β-GaSe (space group P63/mmc), sheet, 2 layers by DFT (LDA) -> electron affinity (EA) 4.40 eV; vs measured: GaSe (phase not stated): electron affinity 3.35 eV
TiSiO4 (space group Cmmm), (100) surface, 12.6 Å film by DFT-HSE06 -> computed band-gap energy 2.87 eV
FePdAs2Se2 (space group P21) by DFT-PBEsol -> θ_D from the mean sound velocity 425.4 K
In2GaAl3P3As3 (0 1 0) (space group Cm), d_slab = 12.1 Å by DFT-r2SCAN -> mean nearest-neighbour distance 2.400 Å, film thickness t from the outermost nuclear positions 10.57 Å, min. internuclear distance 2.312 Å
InGaAsP (space group Pmm2), neutral Ga-site vacancy (V_Ga) (site 2 of 3), 24 atoms/cell by DFT-PBEsol -> computed width of the largest electronic gap close to E_F 0.277 eV, computed ε(lowest unoccupied) − ε(highest occupied) 0.000 eV
Sc6InN7 (space group Immm), neutral Sc vacancy (site 1 of 3), 28-atom cell, from the pure elements by revPBE (remark: doubtful: it includes the strain energy of another functional's geometry) -> ΔE_f 9.27 eV
Ge2Sb2Te5 (0 1 0) (space group Cm), d_slab = 12.0 Å by DFT-HSE06 -> VBM depth below vacuum 4.78 eV
ThGeTe (space group I4/mmm), Cl-for-Te substitution (Cl_Te), 1 out of 10 by optB86b-vdW (remark: doubtful) -> density of electronic states g(E) within roughly 0.4 eV on either side of the Fermi level 0.281 states/eV per atom